Calculated properties

formula & space group & case & method & remark & result \\
\hline
RuPtO4 & Cmmm & +2.4% (001) biaxial strain, out-of-plane dimension fixed & hybrid DFT (HSE06) & doubtful: the run may have ended in a false, metastable or unconverged electronic or spin state & electronic density of states near the Fermi level (within about 0.2 eV) 0.214 states/eV per atom \\
Hf4AuN2S & P-6m2 & - & optB88-vdW & - & electronic density of states near the Fermi level (within about 0.2 eV) 0.409 states/eV per atom \\
silicon carbide & Cm & under an applied pressure of 3 GPa & LAK & - & electronic density of states near the Fermi level (within about 0.2 eV) 0.144 states/eV per atom \\
ScRhCu2 & P4/mmm & - & MS-B86bl & - & electronic density of states near the Fermi level (within about 0.2 eV) 0.187 states/eV per atom; average electron speed at the Fermi level 5.466 10⁵ m/s \\